LaMgZn4 [P6/mmm] was studied in r2SCAN, where its calculated band gap equals 0.0 eV.
Within r2SCAN, Mg$_3$ScZn$_4$ [I4/mmm] is found to have a volume of 18 Å³/atom.
A-site-ordered perovskite Cu$_3$DyMn$_4$O$_{12}$ was studied in r²SCAN+U, where its field gradient Vzz (Dy) equals 0.00 ×10²¹ V/m², its field gradient Vzz (Cu) equals -9.24 ×10²¹ V/m², its field gradient's asymmetry (Cu) equals 0.29, its quadrupole coupling size (Cu) equals 49.2 MHz, its highest NQR line (Cu) equals 24.9 MHz and its field gradient Vzz (Mn) equals -1.30 ×10²¹ V/m².
Within r²SCAN+rVV10, SbYZr [P4/nmm] is found to have an elastic constant (C11) of 124 GPa, an elastic constant (C12) of 81.2 GPa, an elastic constant (C13) of 58.9 GPa, an elastic constant (C33) of 157 GPa, an elastic constant (C44) of 47.0 GPa and an elastic constant (C66) of 79.0 GPa.
Within r2SCAN, MgTi2Al2 [P4/mbm] is found to have a states at the Fermi level per eV per atom of its element (Ti 3d) of 1.67 and a states at the Fermi level per eV per atom of its element (Al 3p) of 0.29.
Within r2SCAN, Al$_3$Pt$_4$Sc [R$\bar{3}$m] is found to have an electrons per atom (filled shells, Sc 3d) of 1.7, a band centre from the Fermi level (filled shells, Sc 3d) of -2.44 eV, an electrons per atom (filled shells, Pt 5d) of 9.1, a band centre from the Fermi level (filled shells, Pt 5d) of -4.11 eV, an electrons per atom (filled shells, Al 3p) of 2.2 and a band centre from the Fermi level (filled shells, Al 3p) of -4.59 eV.
Within r2SCAN, AsCa$_2$PPt$_6$ [Pmmn] is found to have a volume of 19 Å³/atom.
B$_2$LaRhRu [F222] was studied in r2SCAN, where its electrons per atom (filled shells, Rh 4d) equals 8.1, its band centre from the Fermi level (filled shells, Rh 4d) equals -3.40 eV, its electrons per atom (filled shells, B 2p) equals 2.3 and its band centre from the Fermi level (filled shells, B 2p) equals -3.54 eV.